{"compound": "Ga5AlAs4Sb2", "space_group": "P1", "system": "germanium at the gallium position (site 3 of 5), 1 out of 10", "method": "LDA", "remark": "doubtful: it includes the strain energy of another functional's geometry", "energy of substitution [eV]": 0.92}
{"compound": "SnSi6Ge7", "space_group": "R3", "system": "bismuth at the germanium position (site 3 of 3), 1 out of 21", "method": "GGA-PBEsol", "energy of substitution [eV]": 1.50}
{"compound": "BaPbTi2O6", "space_group": "I4mm", "system": "indium at the titanium position, 1 out of 6", "method": "GGA-PBEsol", "energy of substitution [eV]": 6.65}
{"compound": "rock salt lead(II) telluride", "space_group": "Fm-3m", "system": "bismuth at the lead position, 1 out of 16", "method": "GGA-PBEsol", "remark": "doubtful: it includes the strain energy of another functional's geometry", "energy of substitution [eV]": 0.64}
{"compound": "LiYCu4", "space_group": "F-43m", "system": "Cd substituting for Cu, 1 in 16", "method": "MACE-MPA-0 (machine-learned potential)", "energy of substitution [eV]": 0.23}
{"compound": "chalcopyrite cadmium silicon arsenide", "system": "silver at the cadmium position, 1 out of 8", "method": "r²SCAN", "energy of substitution [eV]": 1.19}
{"compound": "PbSiC2", "space_group": "P-4m2", "system": "aluminum at the silicon position, 1 out of 8", "method": "GGA-PBE", "energy of substitution [eV]": 0.43}
{"compound": "CrFeB4", "space_group": "P-6m2", "system": "Ni substituting for Fe, 1 in 4", "method": "WC", "remark": "doubtful: it includes the strain energy of another functional's geometry", "energy of substitution [eV]": 0.87}